Simulation summary

crystal, symmetry, system, method, remark, result, measured
tetragonal SnSi3, No. 115, -, r2SCAN, -, theoretical energy gap 0.38 eV, -
monoclinic Y3Ga2InN6, No. 8, -, PBEsol, -, volumetric mass density 6.643 g/cc; mean NN distance 2.185 Å; cell parameter a 15.04 Å; lattice parameter b 3.257 Å; unit-cell parameter c 6.334 Å; β (conventional cell) 102.8 °, -
2H-aluminum nitride (10-10) surface, -, 21.4 Å film, LDA, -, ionization potential (IP) 5.89 eV, "AlN (P63mc): ionisation energy 9.5 eV (air-exposed epitaxial film, unchanged after sputter and anneal, synchrotron ARUPS)"
trigonal CoCu, No. 164, -, PBE+rVV10L, doubtful: it includes the strain energy of another functional's geometry, formation enthalpy 0.05 eV atom⁻¹, -
cubic GaTa4Se8, No. 216, "neutral Ga-on-Se antisite defect (3-fold site), 26-atom cell, from the pure elements", r2SCAN, -, energy of formation 2.91 eV, -
Si8Ge7C, Pm, -, PBEsol, doubtful: it includes the strain energy of another functional's geometry, "E_mix (ref. SiGe and SiC, both Pm) 68.67 meV/atom", -
inverse perovskite Sc3AlC, -, "neutral C-on-Al antisite defect, 40-atom cell, from the pure elements", vdW-DF-C09, doubtful: it includes the strain energy of another functional's geometry, energy of formation 3.40 eV, -
NbW2Mo2C5, P3m1, "neutral W vacancy (site 2 of 2), 40-atom cell, from the pure elements", PET-MAD-S 1.6 (machine-learned potential), -, energy of formation 5.95 eV, -